Calculated properties

| Formula | Symmetry | Theory | Result |
|---|---|---|---|
| CuCsS | Pnma | r2SCAN+rVV10 shifted to the HSE06 gap | refractive index at 589 nm for light polarized along a 1.92; RI at 589 nm (along b) 2.49; index of refraction for c-polarized light (589 nm) 2.06 |
| C$_{2}$H$_{8}$N$_{4}$O$_{3}$ | P2$_{1}$/c | r2SCAN+rVV10 shifted to the HSE06 gap | refractive index at 589 nm in a direction 38° from the a axis 1.56; RI at 589 nm (along b) 1.56; refractive index at 589 nm at 39° to the c axis 1.70 |
| BaDyCo4O7 | Cmc21 | r2SCAN+U shifted to the HSE06 gap | refractive index at 589 nm for light polarized along a 2.22; RI at 589 nm (along b) 2.24; index of refraction for c-polarized light (589 nm) 2.28 |
| Rb2ZnSbH | P21/m | r2SCAN+rVV10 shifted to the HSE06 gap | refractive index at 589 nm normal to the ab plane 2.52; refractive index at 589 nm for light polarized along a 2.55; RI at 589 nm (along b) 3.66 |
| V2P4S13 | P-1 | r2SCAN+rVV10 shifted to the HSE06 gap | refractive index at 589 nm in a direction 52° from the a axis 2.24; refractive index n at 42° from [010] (λ = 589 nm) 2.48; refractive index at 589 nm at 36° to the c axis 2.58 |
| UPaKO$_{6}$ | Imma | r2SCAN shifted to the HSE06 gap | refractive index at 589 nm for light polarized along a 1.93; RI at 589 nm (along b) 1.94; index of refraction for c-polarized light (589 nm) 1.94 |
| C$_{9}$H$_{13}$N$_{5}$O$_{6}$ | P-1 | r2SCAN+rVV10 shifted to the HSE06 gap | refractive index at 589 nm in a direction 24° from the a axis 1.54; refractive index n at 20° from [010] (λ = 589 nm) 1.94; refractive index at 589 nm at 33° to the c axis 2.29 |
| AuGa2Cl8 | C2/m | r2SCAN+rVV10 shifted to the HSE06 gap | refractive index at 589 nm at 33° to the c axis 1.78; RI at 589 nm (along b) 1.84; refractive index at 589 nm in a direction 34° from the a axis 2.02 |
| C$_{10}$H$_{10}$F$_{6}$O | P-1 | r2SCAN+rVV10 shifted to the HSE06 gap | refractive index at 589 nm at 11° to the c axis 1.52; refractive index n at 30° from [010] (λ = 589 nm) 1.58; refractive index at 589 nm in a direction 41° from the a axis 1.64 |
| YAg5Te4 | Immm | r2SCAN+rVV10 shifted to the HSE06 gap | refractive index at 589 nm for light polarized along a 3.28; RI at 589 nm (along b) 3.97; index of refraction for c-polarized light (589 nm) 3.63 |
| NaCaUCl6 | P-31c | r2SCAN+U shifted to the HSE06 gap | refractive index perpendicular to the c axis at 589 nm 1.76; index of refraction for c-polarized light (589 nm) 1.72 |
| SnInICl$_{2}$ | P1 | r2SCAN+rVV10 shifted to the HSE06 gap | refractive index at 589 nm in a direction 30° from the a axis 2.48; refractive index n at 16° from [010] (λ = 589 nm) 2.51; refractive index at 589 nm at 47° to the c axis 2.82 |
| IrSF | R3m | r2SCAN+rVV10 shifted to the HSE06 gap | refractive index perpendicular to the c axis at 589 nm 3.30; index of refraction for c-polarized light (589 nm) 2.33 |
| Fe$_{3}$OF$_{7}$ | Cc | r2SCAN+U shifted to the HSE06 gap | RI at 589 nm (along b) 1.59; refractive index at 589 nm at 26° to the c axis 1.66; refractive index at 589 nm in a direction 45° from the a axis 1.71 |
| LiNaRb$_{2}$Se$_{2}$ | Ibam | r2SCAN+rVV10 shifted to the HSE06 gap | refractive index at 589 nm for light polarized along a 2.04; RI at 589 nm (along b) 2.05; index of refraction for c-polarized light (589 nm) 2.04 |
| BiLa$_{2}$CaO$_{6}$ | R3 | r2SCAN shifted to the HSE06 gap | refractive index perpendicular to the c axis at 589 nm 2.33; index of refraction for c-polarized light (589 nm) 2.15 |
| NiP$_{2}$O$_{7}$ | P-1 | r2SCAN+U shifted to the HSE06 gap | refractive index at 589 nm in a direction 4° from the a axis 1.44; refractive index at 589 nm at 29° to the c axis 1.83; refractive index n at 10° from [010] (λ = 589 nm) 1.83 |
| NiSn$_{3}$P$_{4}$O$_{16}$ | Pm | r2SCAN+U shifted to the HSE06 gap | refractive index at 589 nm in a direction 14° from the a axis 1.85; refractive index at 589 nm at 14° to the c axis 1.86; RI at 589 nm (along b) 1.88 |
| InBiGeO$_{5}$ | C2/c | r2SCAN shifted to the HSE06 gap | refractive index at 589 nm for light polarized along a 2.13; refractive index at 589 nm normal to the ab plane 2.16; RI at 589 nm (along b) 2.17 |
| CsAs | P-62m | r2SCAN+rVV10 shifted to the HSE06 gap | refractive index perpendicular to the c axis at 589 nm 2.69; index of refraction for c-polarized light (589 nm) 2.53 |
| Ca2PaN3 | Immm | r2SCAN shifted to the HSE06 gap | refractive index at 589 nm for light polarized along a 2.81; RI at 589 nm (along b) 2.74; index of refraction for c-polarized light (589 nm) 2.54 |
| OsK$_{4}$O$_{4}$ | C2/m | r2SCAN shifted to the HSE06 gap | refractive index at 589 nm in a direction 26° from the a axis 1.77; refractive index n at 32° from [010] (λ = 589 nm) 1.99; refractive index at 589 nm at 52° to the c axis 2.00 |
| Nb$_{3}$SeI$_{4}$Cl$_{3}$ | P3m1 | r2SCAN+rVV10 shifted to the HSE06 gap | refractive index perpendicular to the c axis at 589 nm 2.97; index of refraction for c-polarized light (589 nm) 2.80 |
| O3-RhNaO$_{2}$ | - | r2SCAN shifted to the HSE06 gap | refractive index perpendicular to the c axis at 589 nm 2.52; index of refraction for c-polarized light (589 nm) 2.13 |